First-principles data

Cu2Mg2Se2S [R3m] by a fit to the RPA's screening (on r2SCAN's bands) => screening wave vector 1.30 Å⁻¹